DFT results

At the PBE level, Sc3Cu2Be13 (P6/mmm) shows a computed band gap of 0.0 eV. Measurements on Mn3GeN (I4/mcm) find a saturation moment per atom of 0.158 μB (T4 tetragonal, approximate, extrapolated to 0 K and infinite field). According to r2SCAN, Mn3GeN (I4/mcm) has a largest atomic moment of 3.24 μB, a magnetisation of 0.60 T, a size of the spin polarisation at Fermi level of 24 % and a lead of parallel spins over the best other order of -220 meV per magnetic atom.